Calculated properties

1. aq. reaction producing GeHF(GeH₃)₂ + SiH₄ from HF + GeH(GeH₃)₂(SiH₃), undissociated molecules at 1 mol/L in pure water, no explicit solvent: ωB97M-V/C-PCM//B3LYP-D4 (remark: checked against only a few measurements) Gibbs free energy change for the reaction at 25 °C -27.2 kJ mol⁻¹
2. aq. reaction producing GeH₂F(OH) + SnH₄ from HF + GeH₂(OH)(SnH₃), undissociated molecules at 1 mol/L in pure water, no explicit solvent: DLPNO-CCSD(T)/CBS//B3LYP-D4 plus ωB97M-V/SMD solvation (remark: checked against only a few measurements; the continuum hydrates HF too weakly) Gibbs free energy change for the reaction at 25 °C -29.2 kJ mol⁻¹
3. aq. reaction producing NH₃ + Hf(OH)₄ from H₂O + Hf(OH)₃(NH₂), undissociated molecules at 1 mol/L in pure water, no explicit solvent: ωB97M-V/C-PCM//B3LYP-D4 (remark: checked against only a few measurements) Gibbs free energy change for the reaction at 25 °C -97.4 kJ mol⁻¹
4. aq. reaction producing SiF₃(ONH₂) + SiH₃(NH₂) from SiF₃(NHSiH₃) + NH₂OH, undissociated molecules at 1 mol/L in pure water, no explicit solvent: ωB97M-V/C-PCM//B3LYP-D4 (remark: checked against only a few measurements) Gibbs free energy change for the reaction at 25 °C -15.4 kJ mol⁻¹
5. aq. reaction producing SiH₃(NH₂) + Si(OH)(NH₂)(NHSiH₃)₂ from Si(NH₂)(NHSiH₃)₃ + H₂O, undissociated molecules at 1 mol/L in pure water, no explicit solvent: ωB97M-V/SMD//B3LYP-D4 (remark: checked against only a few measurements) Gibbs free energy change for the reaction at 25 °C -39.2 kJ mol⁻¹, electronic energy difference ΔEel (products minus reactants) -21.9 kJ mol⁻¹
6. aqueous reaction H2O + H6N2O2Si2 (SMILES O[Si]1(O)N[SiH2]N1) → Si(OH)3(NHSiH2NH2), undissociated molecules at 1 mol/L in pure water, no explicit solvent: r2SCAN-D4/SMD//B3LYP-D4 (remark: checked against only a few measurements) Gibbs free energy change for the reaction at 25 °C -98.2 kJ mol⁻¹
7. the aqueous reaction H2O2 + GeF2(GeH3)2 → H2O + GeF2(GeH3)(OGeH3), undissociated molecules at 1 mol/L in pure water, no explicit solvent: PBE0-D3(BJ)/SMD//B3LYP-D4 (remark: checked against only a few measurements) Gibbs free energy change for the reaction at 25 °C -359.0 kJ mol⁻¹
8. aq. reaction producing GeF₄ + H₂ from HF + GeHF₃, undissociated molecules at 1 mol/L in pure water, no explicit solvent: PBE0-D3(BJ)/SMD//B3LYP-D4 (remark: checked against only a few measurements; the continuum hydrates HF too weakly) Gibbs free energy change for the reaction at 25 °C 17.9 kJ mol⁻¹
9. transformation of Sn(OH)₃(OIn(OH)₂(H₂O)) into In(OH)₃(H₂O) and SnCl(OH)₃ by reaction with HCl under aqueous conditions, undissociated molecules at 1 mol/L in pure water, no explicit solvent: PBE0-D3(BJ)/SMD//B3LYP-D4 (remark: checked against only a few measurements) Gibbs free energy change for the reaction at 25 °C -57.7 kJ mol⁻¹
10. aq. reaction producing NH₃ + SiF(NH₂)(NHSiH₃)₂ from HF + Si(NH₂)₂(NHSiH₃)₂, undissociated molecules at 1 mol/L in pure water, no explicit solvent: ωB97M-V/C-PCM//B3LYP-D4 (remark: checked against only a few measurements) Gibbs free energy change for the reaction at 25 °C -95.4 kJ mol⁻¹
11. aqueous reaction H2SO4 + Ga(OH)2(OGa(OH)2(H2O))(H2O) → S(O)2(OH)(OGa(OH)2(H2O)) + Ga(OH)3(H2O), undissociated molecules at 1 mol/L in pure water, no explicit solvent: DLPNO-CCSD(T)/CBS//B3LYP-D4 plus ωB97M-V/SMD solvation (remark: checked against only a few measurements) Gibbs free energy change for the reaction at 25 °C -17.2 kJ mol⁻¹
12. the aqueous reaction NH3 + Si(OH)2(OSiH3)2 → Si(OH)2(NH2)(OSiH3) + SiH3(OH), undissociated molecules at 1 mol/L in pure water, no explicit solvent: r2SCAN-D4/SMD//B3LYP-D4 (remark: checked against only a few measurements) Gibbs free energy change for the reaction at 25 °C 51.8 kJ mol⁻¹
13. the aqueous reaction NH3 + Sn(OH)3(OSn(OH)3) → Sn(OH)3(NH2) + Sn(OH)4, undissociated molecules at 1 mol/L in pure water, no explicit solvent: r2SCAN-D4/SMD//B3LYP-D4 (remark: checked against only a few measurements) Gibbs free energy change for the reaction at 25 °C 12.5 kJ mol⁻¹
14. the aqueous reaction H2O + [PH(O)2F]⁻ → HF + [PH(O)2(OH)]⁻, undissociated molecules at 1 mol/L in pure water, no explicit solvent: r2SCAN-D4/SMD//B3LYP-D4 (remark: checked against only a few measurements; the continuum hydrates HF too weakly) Gibbs free energy change for the reaction at 25 °C 32.3 kJ mol⁻¹
15. aqueous reaction HOOCCOOH + Zn(OH)(OSn(OH)3)(H2O)2 → Zn(OH)(OC(O)(C(O)(OH)))(H2O)2 + Sn(OH)4, undissociated molecules at 1 mol/L in pure water, no explicit solvent: LC-ωPBE-D3(BJ)/SMD//B3LYP-D4 (remark: checked against only a few measurements) Gibbs free energy change for the reaction at 25 °C -76.8 kJ mol⁻¹
16. transformation of Si(NH₂)₃(N(SiH₃)₂) into Si(NH₂)₃(ONH₂) and SiH₃(NHSiH₃) by reaction with NH₂OH under aqueous conditions, undissociated molecules at 1 mol/L in pure water, no explicit solvent: r2SCAN-D4/SMD//B3LYP-D4 (remark: checked against only a few measurements) Gibbs free energy change for the reaction at 25 °C -30.2 kJ mol⁻¹